Calculated properties

the gas-phase abstraction InCl3 + GeH3 → InCl2 + GeH3Cl
functional: transition-state theory with Eckart tunneling on PBE0-D3(BJ)//ωB97X-D3(BJ)
remark: overstated, as the saddle lies below the reactants
common logarithm of the high-pressure limiting rate coefficient in cm³ molecule⁻¹ s⁻¹ at 100 °C: -11.0
common logarithm of the high-pressure limiting rate coefficient in cm³ molecule⁻¹ s⁻¹ at 200 °C: -11.4
common logarithm of the high-pressure limiting rate coefficient in cm³ molecule⁻¹ s⁻¹ at 300 °C: -11.7
common logarithm of the high-pressure limiting rate coefficient in cm³ molecule⁻¹ s⁻¹ at 400 °C: -11.9

gaseous Ta(NtBu)Br2, name: dibromo(tert-butylimido)tantalum
functional: G0W0@ωB97X-D3(BJ)//ωB97X-D3(BJ)
remark: not checked against measurements
binding energy of occupied level 7, counted from the highest, with levels of like energy grouped: 12.5 eV
binding energy of occupied level 8, counted from the highest, with levels of like energy grouped: 12.5 eV
binding energy of occupied level 9, counted from the highest, with levels of like energy grouped: 12.7 eV
binding energy of occupied level 10, counted from the highest, with levels of like energy grouped: 13.0 eV
binding energy of occupied level 11, counted from the highest, with levels of like energy grouped: 13.3 eV
binding energy of occupied level 12, counted from the highest, with levels of like energy grouped: 14.1 eV

fluorinated α-Al2O3(0001) with 15.3 F/nm², ligand transfer F* + TiCl4 → Cl* + TiFCl3, which hands Cl to a top Al atom (originally bonded to 3 O and 3 F; already with 2 Cl in place of as many F), simulation cell with a 1.37 nm² cross-section parallel to the surface
functional: ωB97M-V//r²SCAN+rVV10
remark: not checked against measurements; a surface atom is also pulled from its site
final-state energy before desorption, relative to the separated reactants: 0.98 eV

Si3H8* → SiH3SiH2* + SiH3* on CO-precovered (8.6 nm⁻²) Ni/Si-terminated NiSi(111), 1.16 nm² of surface per periodic cell
functional: RPBE//rev-vdW-DF2
remark: not checked against measurements; the surface itself rearranges; the layer rearranges into a higher form than its reference, and a lower one may exist
reaction energy relative to isolated adsorbed species, without coadsorbate interactions: 0.83 eV